We ran HSE06 on La3YO6 in R-3 and found that its calculated least direct gap is 5.41 eV.
We ran r2SCAN on the (1 0 3) surface plane of Mg7SiN6 in Ibam and found that its surface energy is 1.59 J/m2.